First-principles data

With r2SCAN, we obtain for Zr₄BeP (I422, #97) a ρ of 6.10 g/cm3, a cohesion energy of 5.69 eV atom⁻¹ and a total density of states (TDOS) at E_F of 0.89 per eV per atom.